Relaxed structures from a DFT study of Na on Zn's site at the Zn core of the 30° Shockley partial in ZnTe (F-43m)

They can include metastable forms and reference structures, such as a clean host or a free molecule. Learned potentials proposed many of the starting structures, and made any amorphous part.

The defect in the dipole's cell (NaTe288Zn287, charge -1), relaxed in r2SCAN:
576
Lattice="23.1802 -21.2111 1.0321 21.8721 21.2111 -1.1864 0 0 17.2967" pbc="T T T"
Te 11.875 10.11 -0.559
Zn 29.392 11.074 -0.532
Te 29.39 13.697 -0.497
Te 16.93 6.584 -0.384
Zn 26.937 7.521 -0.409
Te 19.411 10.124 -0.38
Te 26.91 10.159 -0.434
Zn 14.382 10.989 -0.448
Zn 21.908 11.016 -0.377
Te 14.41 13.656 -0.441
Te 21.92 13.664 -0.356
Zn 16.922 14.53 -0.369
Zn 24.419 14.565 -0.388
Zn 24.529 3.973 -0.254
Te 24.458 6.616 -0.345
Zn 19.425 7.47 -0.346
Te 24.459 17.208 -0.317
Zn 19.498 18.087 -0.27
Te 22.056 3.078 -0.233
Zn 22.238 0.436 -0.059
Te 19.773 -0.454 -0.042
Te 27.261 -0.446 -0.036
Zn 14.737 0.342 0.005
Zn 29.729 0.49 0.014
Te 24.938 -3.976 0.126
Zn 19.902 -3.096 0.112
Te 17.428 -3.982 0.172
Zn 27.432 -3.096 0.164
Te 15.008 -7.512 0.35
Te 30.061 -7.491 0.294
Te 32.606 -3.892 0.308
Zn 32.565 -6.567 0.382
Zn 12.474 -3.078 0.352
Zn 10.017 -6.626 0.584
Te 10.001 -4.022 0.638
Zn 35.185 -3.04 0.643
Te 40.162 -4.025 0.735
Zn 5.09 -3.089 0.805
Te 42.836 -0.466 0.893
Te 5.18 -0.441 0.926
Te 35.308 -0.42 0.853
Zn 40.375 0.441 0.936
Zn 2.735 0.458 1.024
Te 40.55 3.088 1.165
Zn 5.517 3.972 1.276
Zn 35.598 4.115 1.328
Te 35.685 6.728 1.397
Te 33.16 3.256 1.526
Zn 8.107 7.465 1.487
Te 10.69 2.973 1.567
Zn 30.662 7.588 1.609
Te 30.65 10.21 1.616
Zn 13.173 3.897 1.724
Te 13.152 6.571 1.678
Te 28.2 6.643 1.746
Te 15.648 10.116 1.725
Zn 25.657 11.04 1.736
Zn 28.154 14.585 1.681
Zn 28.251 4.004 1.831
Te 20.703 6.605 1.825
Zn 15.653 7.452 1.763
Zn 23.191 7.494 1.813
Te 23.166 10.14 1.783
Zn 18.151 10.998 1.778
Te 18.172 13.654 1.795
Te 25.66 13.679 1.762
Zn 20.676 14.545 1.812
Te 18.288 3.07 1.886
Te 25.793 3.083 1.916
Zn 20.77 3.955 1.911
Te 20.728 17.196 1.883
Zn 23.235 18.104 1.859
Zn 11.172 0.301 1.982
Te 23.508 -0.453 2.118
Te 30.985 -0.43 2.148
Zn 18.503 0.428 2.106
Zn 25.977 0.44 2.099
Te 16.054 -0.472 2.173
Te 26.153 -18.104 2.279
Zn 21.179 -17.217 2.303
Te 21.175 -3.978 2.283
Te 28.709 -3.996 2.345
Zn 16.169 -3.107 2.339
Zn 23.659 -3.098 2.273
Te 21.249 -14.571 2.384
Te 28.754 -14.578 2.405
Zn 23.755 -13.687 2.371
Te 23.771 -11.036 2.397
Zn 26.277 -10.164 2.419
Zn 18.785 -10.136 2.43
Te 18.753 -7.5 2.411
Te 26.26 -7.512 2.386
Zn 21.241 -6.621 2.366
Zn 28.764 -6.647 2.438
Zn 31.182 -3.04 2.367
Zn 16.306 -13.639 2.468
Te 31.301 -11.07 2.511
Te 16.293 -11.012 2.507
Zn 13.756 -6.645 2.528
Te 13.717 -4.028 2.482
Zn 33.807 -10.187 2.616
Te 33.819 -7.506 2.564
Zn 11.28 -10.142 2.673
Te 11.267 -7.523 2.718
Zn 36.337 -6.663 2.747
Te 36.393 -3.998 2.817
Zn 8.808 -3.099 2.844
Te 6.304 -3.997 2.942
Zn 38.924 -3.148 2.907
Zn 36.71 0.437 2.943
Na 33.548 0.746 2.96
Te 8.861 -0.475 3.083
Te 39.133 -0.487 3.095
Zn 6.44 0.48 3.082
Zn 44.075 0.451 3.072
Te 1.481 -0.452 3.172
Zn 39.325 3.998 3.334
Te 6.777 3.109 3.442
Te 36.831 3.085 3.424
Zn 9.367 3.918 3.641
Zn 31.924 4.139 3.641
Zn 34.421 7.582 3.573
Te 9.353 6.589 3.673
Te 31.92 6.746 3.766
Zn 11.873 7.438 3.821
Te 11.88 10.12 3.767
Zn 29.392 11.075 3.792
Te 29.39 13.699 3.83
Te 14.51 3.049 3.943
Te 16.934 6.593 3.943
Zn 26.937 7.522 3.907
Te 19.412 10.127 3.944
Te 26.91 10.159 3.89
Zn 14.386 10.991 3.878
Zn 21.909 11.017 3.947
Te 14.413 13.658 3.883
Zn 24.421 14.566 3.935
Te 29.518 3.109 3.989
Zn 16.997 3.937 4.029
Te 24.458 6.617 3.977
Zn 19.429 7.474 3.98
Te 21.921 13.665 3.968
Zn 16.925 14.527 3.96
Te 24.459 17.209 4.005
Te 22.053 3.078 4.089
Zn 24.525 3.973 4.062
Zn 19.503 18.088 4.057
Zn 29.646 0.451 4.179
Te 12.357 -0.498 4.31
Te 19.779 -0.456 4.28
Te 27.205 -0.458 4.308
Zn 14.791 0.422 4.324
Zn 22.242 0.437 4.263
Zn 24.923 -17.217 4.449
Zn 19.908 -3.098 4.438
Te 22.403 -18.111 4.456
Te 24.997 -14.565 4.529
Te 22.498 -7.506 4.533
Zn 24.994 -6.632 4.537
Te 17.437 -3.99 4.501
Te 24.931 -3.982 4.454
Zn 27.427 -3.105 4.475
Te 17.515 -14.572 4.613
Zn 20.013 -13.681 4.554
Zn 27.518 -13.697 4.57
Te 20.022 -11.036 4.586
Te 27.538 -11.036 4.588
Zn 22.52 -10.154 4.558
Te 30.057 -7.505 4.617
Zn 17.493 -6.625 4.577
Te 32.561 -3.908 4.593
Zn 12.457 -3.107 4.634
Zn 30.057 -10.179 4.667
Zn 15.037 -10.146 4.683
Te 15.013 -7.522 4.68
Zn 32.561 -6.594 4.698
Te 12.538 -11.008 4.819
Zn 10.021 -6.644 4.904
Te 10.003 -4.032 4.977
Zn 35.1 -3.152 4.972
Te 40.167 -4.026 5.067
Zn 5.091 -3.091 5.123
Te 42.823 -0.464 5.224
Te 5.188 -0.443 5.235
Te 35.379 -0.454 5.26
Zn 2.742 0.459 5.341
Zn 40.364 0.454 5.277
Zn 10.047 0.301 5.406
Te 40.542 3.097 5.486
Zn 5.533 3.968 5.616
Zn 35.684 4.065 5.619
Te 35.672 6.685 5.709
Te 10.587 2.965 5.809
Zn 8.116 7.446 5.846
Te 33.17 3.262 5.885
Zn 30.651 7.595 5.93
Te 30.648 10.214 5.943
Te 13.127 6.519 6.003
Te 15.64 10.099 6.049
Zn 28.145 14.579 6.008
Zn 33.205 0.698 6.087
Zn 13.136 3.815 6.058
Zn 28.246 4.007 6.122
Te 20.705 6.604 6.149
Te 28.194 6.645 6.07
Zn 15.627 7.428 6.089
Zn 23.192 7.493 6.136
Te 23.164 10.138 6.107
Zn 18.143 10.987 6.103
Zn 25.655 11.035 6.06
Te 18.172 13.646 6.121
Te 25.654 13.673 6.086
Zn 20.676 14.542 6.136
Te 18.296 3.07 6.215
Te 25.789 3.089 6.238
Zn 20.776 3.956 6.237
Te 20.732 17.194 6.208
Zn 23.241 18.104 6.184
Zn 18.508 0.426 6.422
Zn 25.951 0.45 6.439
Te 16.059 -0.466 6.489
Te 23.493 -0.455 6.453
Te 30.958 -0.452 6.467
Te 26.163 -18.104 6.603
Zn 21.177 -17.214 6.625
Te 21.173 -3.981 6.612
Zn 16.157 -3.105 6.65
Zn 23.656 -3.101 6.6
Te 21.248 -14.568 6.708
Te 28.759 -14.582 6.737
Zn 23.755 -13.682 6.693
Te 23.774 -11.031 6.72
Zn 26.28 -10.156 6.741
Te 18.75 -7.507 6.739
Te 26.27 -7.5 6.709
Zn 21.237 -6.625 6.692
Te 28.734 -3.97 6.668
Zn 31.25 -3.119 6.723
Zn 16.298 -13.66 6.789
Te 31.303 -11.082 6.847
Te 16.287 -11.031 6.832
Zn 18.779 -10.145 6.754
Zn 13.753 -6.628 6.842
Zn 28.776 -6.634 6.758
Te 13.702 -4.012 6.798
Zn 33.805 -10.19 6.942
Te 33.818 -7.508 6.887
Zn 11.279 -10.137 6.997
Te 11.267 -7.519 7.048
Zn 36.338 -6.675 7.07
Te 36.387 -4.002 7.137
Zn 8.768 -3.063 7.148
Zn 38.923 -3.138 7.227
Te 6.287 -4.009 7.266
Te 39.093 -0.471 7.418
Zn 6.48 0.392 7.403
Zn 44.081 0.45 7.395
Te 1.489 -0.451 7.494
Te 8.873 -0.51 7.541
Zn 36.677 0.522 7.461
Zn 39.354 4.013 7.669
Te 6.763 3.056 7.779
Te 36.846 3.136 7.779
Zn 34.429 7.567 7.894
Zn 9.354 3.787 7.986
Te 9.362 6.508 8.016
Zn 31.887 4.121 8.074
Te 31.924 6.727 8.07
Zn 11.862 7.425 8.139
Te 11.875 10.11 8.088
Zn 29.39 11.075 8.118
Zn 26.932 7.522 8.234
Te 26.908 10.158 8.215
Zn 14.383 10.986 8.199
Te 14.411 13.655 8.206
Te 29.389 13.697 8.154
Te 14.494 3.009 8.27
Te 29.49 3.115 8.311
Zn 16.97 3.924 8.344
Te 16.93 6.583 8.263
Te 24.454 6.619 8.304
Zn 19.425 7.469 8.301
Te 19.411 10.122 8.268
Zn 21.908 11.015 8.27
Te 21.921 13.663 8.292
Zn 16.924 14.53 8.28
Zn 24.42 14.565 8.259
Te 24.461 17.208 8.331
Te 22.054 3.079 8.416
Zn 24.525 3.977 8.389
Zn 19.501 18.088 8.377
Te 12.34 -0.551 8.506
Te 19.767 -0.455 8.61
Te 27.237 -0.456 8.615
Zn 22.23 0.436 8.596
Zn 29.673 0.494 8.596
Zn 14.737 0.342 8.653
Te 22.403 -18.111 8.777
Zn 24.923 -17.216 8.767
Te 17.427 -3.986 8.821
Te 24.941 -3.978 8.777
Zn 19.9 -3.098 8.762
Zn 27.437 -3.108 8.807
Te 17.519 -14.561 8.941
Te 24.994 -14.564 8.852
Zn 20.019 -13.675 8.879
Zn 27.512 -13.691 8.891
Te 20.026 -11.032 8.911
Te 27.537 -11.03 8.91
Zn 22.524 -10.15 8.883
Te 22.503 -7.503 8.857
Te 30.056 -7.495 8.941
Zn 17.487 -6.621 8.901
Zn 25 -6.629 8.862
Te 32.581 -3.922 8.942
Zn 30.052 -10.167 8.986
Zn 15.034 -10.146 9.004
Te 15.007 -7.519 8.998
Zn 32.567 -6.613 9.031
Zn 12.474 -3.08 9.001
Te 12.538 -11.021 9.136
Zn 10.016 -6.627 9.233
Te 10.001 -4.023 9.287
Zn 35.119 -3.145 9.299
Te 40.162 -4.022 9.386
Zn 5.091 -3.088 9.453
Te 42.818 -0.463 9.542
Te 35.354 -0.45 9.58
Te 5.183 -0.441 9.574
Zn 40.357 0.45 9.598
Zn 2.738 0.459 9.671
Te 40.55 3.094 9.817
Zn 5.518 3.973 9.924
Zn 35.686 4.098 9.976
Te 35.673 6.708 10.046
Zn 8.108 7.465 10.135
Zn 33.165 0.733 10.204
Te 10.69 2.972 10.216
Te 33.176 3.291 10.231
Te 13.152 6.571 10.327
Zn 30.659 7.579 10.253
Te 30.651 10.2 10.261
Zn 28.152 14.588 10.329
Zn 13.173 3.897 10.373
Te 28.196 6.645 10.393
Zn 15.653 7.451 10.411
Te 15.649 10.115 10.372
Te 23.164 10.141 10.432
Zn 18.151 10.997 10.425
Zn 25.654 11.04 10.384
Te 18.174 13.654 10.442
Te 25.659 13.68 10.411
Te 18.287 3.069 10.535
Zn 28.238 4.011 10.473
Te 20.7 6.605 10.474
Zn 23.188 7.496 10.462
Zn 20.678 14.545 10.459
Te 20.73 17.195 10.528
Zn 23.237 18.104 10.506
Zn 11.172 0.3 10.63
Te 25.788 3.085 10.563
Zn 20.768 3.956 10.559
Te 16.052 -0.473 10.823
Te 23.509 -0.453 10.77
Te 30.97 -0.442 10.791
Zn 18.499 0.428 10.757
Zn 25.974 0.446 10.759
Te 26.154 -18.103 10.926
Te 21.177 -3.979 10.932
Zn 23.662 -3.099 10.924
Zn 21.184 -17.212 10.951
Te 21.25 -14.566 11.033
Zn 23.758 -13.681 11.019
Te 23.776 -11.03 11.045
Te 26.272 -7.499 11.035
Zn 21.24 -6.622 11.015
Te 28.737 -3.969 10.999
Zn 16.167 -3.108 10.988
Te 28.754 -14.577 11.053
Zn 16.304 -13.649 11.119
Zn 26.283 -10.156 11.068
Zn 18.781 -10.141 11.079
Te 18.752 -7.503 11.059
Zn 28.779 -6.636 11.092
Te 13.716 -4.032 11.13
Zn 31.249 -3.119 11.058
Te 31.301 -11.07 11.16
Te 16.288 -11.022 11.156
Te 33.823 -7.513 11.217
Zn 13.755 -6.649 11.175
Zn 33.809 -10.195 11.266
Zn 11.28 -10.149 11.319
Te 11.267 -7.53 11.365
Zn 36.341 -6.67 11.396
Te 36.392 -3.998 11.464
Zn 8.807 -3.099 11.492
Te 6.304 -3.995 11.591
Zn 38.927 -3.13 11.554
Te 8.861 -0.475 11.731
Te 39.088 -0.466 11.74
Zn 6.441 0.481 11.73
Zn 44.08 0.453 11.713
Te 1.483 -0.451 11.816
Zn 36.652 0.504 11.784
Zn 39.349 4.012 11.996
Te 6.777 3.109 12.09
Te 36.845 3.127 12.109
Zn 34.425 7.576 12.238
Zn 9.368 3.918 12.289
Te 9.353 6.588 12.322
Zn 31.894 4.119 12.433
Te 31.923 6.729 12.4
Te 11.88 10.12 12.418
Zn 29.39 11.076 12.435
Zn 11.873 7.438 12.47
Te 26.909 10.16 12.537
Zn 14.387 10.99 12.525
Te 14.415 13.656 12.53
Te 29.389 13.699 12.475
Te 14.51 3.049 12.591
Te 29.492 3.118 12.645
Te 16.933 6.593 12.592
Te 24.455 6.618 12.625
Zn 19.429 7.475 12.629
Zn 26.932 7.523 12.561
Te 19.412 10.127 12.593
Zn 21.909 11.018 12.597
Te 21.921 13.666 12.616
Zn 16.926 14.532 12.604
Zn 24.42 14.566 12.584
Te 22.051 3.078 12.737
Zn 16.997 3.938 12.678
Zn 24.522 3.975 12.715
Te 24.459 17.209 12.653
Zn 19.503 18.089 12.701
Te 19.78 -0.456 12.929
Te 27.248 -0.452 12.94
Zn 22.243 0.437 12.916
Zn 29.688 0.498 12.945
Te 12.356 -0.499 12.959
Zn 14.789 0.422 12.973
Te 22.406 -18.109 13.103
Zn 24.925 -17.215 13.096
Te 17.437 -3.991 13.149
Te 24.944 -3.974 13.102
Zn 19.907 -3.098 13.086
Zn 27.442 -3.103 13.141
Te 24.999 -14.562 13.177
Zn 20.018 -13.674 13.205
Zn 27.519 -13.694 13.218
Te 20.026 -11.03 13.235
Te 27.54 -11.033 13.236
Zn 22.524 -10.148 13.207
Te 22.504 -7.501 13.181
Zn 17.492 -6.626 13.225
Zn 25.001 -6.626 13.188
Te 17.518 -14.561 13.267
Zn 30.058 -10.177 13.316
Zn 15.036 -10.149 13.333
Te 15.013 -7.524 13.327
Te 30.06 -7.5 13.27
Te 32.584 -3.915 13.269
Zn 12.456 -3.108 13.282
Zn 32.568 -6.605 13.358
Te 12.537 -11.014 13.465
Zn 10.021 -6.645 13.55
Te 10.003 -4.033 13.624
Zn 35.125 -3.124 13.629
Te 40.167 -4.022 13.708
Zn 5.091 -3.09 13.772
Te 42.832 -0.464 13.86
Te 5.188 -0.442 13.882
Te 35.376 -0.447 13.922
Zn 40.375 0.454 13.91
Zn 2.742 0.46 13.987
Zn 10.046 0.301 14.054
Te 40.55 3.098 14.142
Zn 5.533 3.968 14.264
Zn 35.689 4.085 14.317
Te 35.675 6.703 14.375
Te 10.587 2.965 14.458
Zn 8.117 7.447 14.494
Zn 33.192 0.73 14.591
Te 33.178 3.294 14.574
Zn 30.651 7.599 14.575
Te 30.648 10.217 14.581
Zn 13.136 3.815 14.706
Te 13.127 6.519 14.653
Te 28.194 6.647 14.716
Zn 15.627 7.429 14.738
Te 15.639 10.1 14.698
Zn 25.655 11.035 14.709
Te 25.654 13.673 14.735
Zn 28.145 14.579 14.656
Zn 28.234 4.011 14.811
Te 20.705 6.605 14.798
Zn 23.193 7.493 14.788
Te 23.165 10.138 14.756
Zn 18.143 10.989 14.751
Te 18.17 13.648 14.767
Zn 20.675 14.544 14.784
Zn 23.239 18.104 14.832
Te 18.296 3.07 14.863
Te 25.783 3.083 14.885
Zn 20.776 3.957 14.887
Te 20.73 17.195 14.854
Te 16.059 -0.465 15.137
Te 23.51 -0.452 15.094
Te 30.977 -0.437 15.122
Zn 18.508 0.427 15.071
Zn 25.979 0.443 15.091
Zn 23.659 -3.098 15.248
Te 26.163 -18.104 15.25
Zn 21.18 -17.211 15.274
Zn 23.758 -13.68 15.342
Zn 21.24 -6.622 15.339
Te 21.176 -3.978 15.258
Te 28.744 -3.963 15.326
Zn 16.157 -3.104 15.298
Te 21.252 -14.565 15.356
Te 28.759 -14.581 15.385
Zn 16.302 -13.652 15.449
Te 23.777 -11.028 15.368
Zn 26.283 -10.153 15.391
Zn 18.782 -10.14 15.404
Te 18.752 -7.503 15.386
Te 26.273 -7.496 15.358
Zn 28.779 -6.627 15.415
Te 13.702 -4.011 15.446
Zn 31.264 -3.11 15.403
Te 31.304 -11.081 15.495
Te 16.289 -11.023 15.483
Te 33.819 -7.506 15.546
Zn 13.753 -6.627 15.49
Zn 33.805 -10.185 15.593
Zn 11.279 -10.135 15.646
Te 11.267 -7.517 15.694
Zn 36.34 -6.67 15.717
Te 36.397 -4.009 15.783
Zn 8.767 -3.063 15.796
Te 6.286 -4.009 15.915
Zn 38.924 -3.13 15.873
Te 39.134 -0.472 16.048
Zn 44.084 0.45 16.037
Te 1.492 -0.451 16.139
Zn 6.479 0.392 16.052
Zn 36.703 0.478 16.146
Te 8.872 -0.51 16.19
Zn 39.331 4.009 16.321
Te 6.762 3.056 16.427
Te 36.846 3.124 16.449
Zn 9.353 3.787 16.634
Zn 34.422 7.583 16.561
Te 9.362 6.508 16.664
Te 31.915 6.759 16.714
Zn 31.886 4.154 16.773
Zn 11.861 7.426 16.788
Te 14.494 3.01 16.918
Te 29.491 3.115 16.962
Zn 16.971 3.925 16.993
Te 12.34 -0.55 17.154
Te 22.404 -18.111 17.425
Zn 24.923 -17.217 17.416
Te 24.995 -14.564 17.5
Zn 20.02 -13.675 17.528
Zn 27.513 -13.69 17.539
Zn 22.525 -10.15 17.531
Te 22.503 -7.502 17.504
Zn 17.489 -6.617 17.549
Zn 24.999 -6.627 17.51
Te 17.524 -14.562 17.592
Te 20.028 -11.031 17.559
Te 27.539 -11.03 17.558
Zn 30.054 -10.161 17.634
Zn 15.035 -10.138 17.655
Te 12.538 -11.005 17.786
